DFT results

1. HO2⁻ cleavage of the Si–N bond in Si(NH2)F2–N(SiH3)2 (Si3N4 cluster model) in aqueous solution, without O–O bond scission, 3 additional explicit H₂O, etchant at 1 mol L⁻¹, associative reaction path: ωB97M-V/C-PCM//B3LYP-D4 (remark: this method missed its lab check; probably overstates the barrier, as another protonated group would leave first; ωB97M-V's Si-N barriers are far below those from measured etch rates) ΔG‡(25 °C, largest rise from reactants or any earlier minimum) 56.9 kJ/mol, log10 of the pseudo-first-order Eyring rate constant per bond in s⁻¹ at 25 °C and 1 mol/L etchant 2.8